Compound  Case  Theory  Remark  N binding energy at fixed charge state q = 0 (free-atom reference, positive = bound) [eV]
N-decorated O vacancy near the interface of amorphous SiO2 on amorphous InGaZnO4  2.2 Å deep in a-InGaZnO4, measured from interface 2  DFT-HSE06  one site in one model; not checked against measurements  4.34